Computed values

When the (112̄0) face of La-Pd-Ga-Al compound LaPdGaAl (space group R3m) (8.5-Å-thick slab) is calculated with DFT-PBEsol, the E_surf is 1.34 J/m^2.
We ran r2SCAN+D3(BJ)-ATM on the (100) face of AcOBr (actinium oxybromide) (space group P4/nmm) (6.4-Å-thick slab) and found that its E_surf is 0.87 J/m^2.
When the (10-10) surface of ScCuIn (space group P-62m) (19.0 Å film) is calculated with DFT-r2SCAN, the E_surf is 1.54 J/m^2.
We ran DFT-r2SCAN on the (010) face of Sc-Ni-Zn compound Sc₆NiZn₅ (space group Cmmm) (6.9-Å-thick slab) and found that its E_surf is 1.49 J/m^2.
When the (100) face of Lu-Cu-In compound Lu₂Cu₂In (space group P4/mbm) (7.2-Å-thick slab) is calculated with DFT-r2SCAN, the E_surf is 1.49 J/m^2.
We ran DFT (LDA) on Y₆C₂N(010) (space group C2/m) (3.5-Å-thick slab) (remark: doubtful: it includes the strain energy of another functional's geometry) and found that its E_surf is 1.43 J/m^2.
When the (112̄0) face of Ca-Pd-Ag-Zn compound CaPdAgZn (space group R3m) (4.4-Å-thick slab) is calculated with DFT-PBEsol, the E_surf is 0.99 J/m^2.
When the (010) face of ScO₂ (scandium dioxide) (space group C2/m) (6.7-Å-thick slab) is calculated with MACE-MPA-0 (machine-learned potential), the E_surf is 1.18 J/m^2.
When the (110) face of Ag₈P (silver phosphide) (space group I4/mmm) (12.1-Å-thick slab) is calculated with DFT-PBEsol, the E_surf is 1.18 J/m^2.
We ran r2SCAN+D3(BJ)-ATM on zeta-V₄C₃(101̄1) (5.0-Å-thick slab) and found that its E_surf is 3.86 J/m^2.
When the (100) face of Zr-Ir-Zn compound Zr₂IrZn (space group P2₁/m) (10.1-Å-thick slab) is calculated with PET-OMat-S (machine-learned potential), the E_surf is 1.40 J/m^2.
We ran vdW-DF3-opt2 on the (100) surface of BaAg2GaSn (space group P4/nmm) (11.8 Å film) (remark: doubtful: it includes the strain energy of another functional's geometry) and found that its E_surf is 0.80 J/m^2.
We ran DFT-r2SCAN on In₄AlAs₂Sb₃(100) (space group Imm2) (4.4-Å-thick slab) and found that its E_surf is 0.42 J/m^2.
When the (010) surface of La3Pd2Sn4 (space group C2/m) (4.7 Å film) is calculated with r2SCAN+SOC (remark: doubtful: it includes the strain energy of another functional's geometry), the E_surf is 0.93 J/m^2.
We ran N12 on the (101) face of Zr₄CuAs (zirconium copper arsenide) (space group P4/mcc) (6.2-Å-thick slab) (remark: doubtful: it includes the strain energy of another functional's geometry) and found that its E_surf is 1.89 J/m^2.
We ran DFT-PBEsol on the (001) face of CsVS₂ (cesium vanadium sulfide) (space group C2/c) (10.3-Å-thick slab) and found that its E_surf is 0.68 J/m^2.
When the (112̄0) face of Ni-Cu compound Ni₅Cu (space group P6̄m2) (7.4-Å-thick slab) is calculated with DFT-HSE06 (remark: doubtful: it includes the strain energy of another functional's geometry), the E_surf is 1.68 J/m^2.
When the (100) surface of Ca2Al3 (space group Fdd2) (10.1 Å film) is calculated with DFT-r2SCAN, the E_surf is 0.94 J/m^2.
We ran TM on the (010) surface of ScWN3 (space group P21/m) (6.9 Å film) (remark: doubtful: it includes the strain energy of another functional's geometry) and found that its E_surf is 1.47 J/m^2.
When the (010) face of Ti₂WMoC₄ (titanium tungsten molybdenum carbide) (space group C2/m) (6.1-Å-thick slab) is calculated with DFT-PBEsol, the E_surf is 3.31 J/m^2.
When the (100) face of Ba-Au-Sn compound BaAuSn₃ (space group I4mm) (5.0-Å-thick slab) is calculated with DFT-HSE06 (remark: doubtful: it includes the strain energy of another functional's geometry), the E_surf is 0.51 J/m^2.
We ran SG4 on Cs₂CuBrCl₆(100) (space group I4/mmm) (7.5-Å-thick slab) (remark: doubtful: it includes the strain energy of another functional's geometry) and found that its E_surf is 0.07 J/m^2.
When Al₂B₂P₃As(112̄0) (space group P3m1) (3.5-Å-thick slab) is calculated with DFT-PBEsol, the E_surf is 0.44 J/m^2.
We ran DFT-PBEsol on the (100) face of NaBeP (sodium beryllium phosphide) (space group P4/nmm) (13.1-Å-thick slab) and found that its E_surf is 0.64 J/m^2.
When the (11-20) surface of VPdS2 (space group P-6m2) (6.1 Å film) is calculated with r2SCAN+SOC (remark: doubtful: it includes the strain energy of another functional's geometry), the E_surf is 1.10 J/m^2.
We ran HISS on the (11-20) surface of Au2SnBi (space group P-6m2) (4.5 Å film) (remark: doubtful: it includes the strain energy of another functional's geometry) and found that its E_surf is 0.50 J/m^2.
When the (010) face of Ca₂Zn₃Ge (calcium zinc germanide) (space group Pmc2₁) (7.7-Å-thick slab) is calculated with PET-OMat-S (machine-learned potential), the E_surf is 0.80 J/m^2.
We ran DFT-r2SCAN on the (010) face of CaTa₂O₆ (calcium metatantalate) (space group C2/m) (5.7-Å-thick slab) and found that its E_surf is 1.14 J/m^2.
When the (112̄0) face of Nb₄CuGaC₂ (niobium copper gallium carbide) (space group P6̄m2) (4.7-Å-thick slab) is calculated with DFT-HSE06 (remark: doubtful: it includes the strain energy of another functional's geometry), the E_surf is 2.58 J/m^2.
We ran DFT-PBEsol on the (100) face of SrPt₂ZnGe (strontium platinum zinc germanide) (space group I4̄m2) (6.5-Å-thick slab) and found that its E_surf is 1.05 J/m^2.
We ran DFT-PBEsol on the (110) face of Ti-Pt-Cu-Al compound TiPtCuAl (space group F4̄3m) (4.3-Å-thick slab) and found that its E_surf is 1.87 J/m^2.
We ran DFT-r2SCAN on the (101̄0) face of CoSnF₆ (cobalt tin fluoride) (space group R3̄) (6.0-Å-thick slab) and found that its E_surf is 0.59 J/m^2.